First-principles data

## NbWAlC (space group P63mc), substitutional Pb on the Al site, 1 out of 8
DFT (r2SCAN) results
substitution energy: 2.09 eV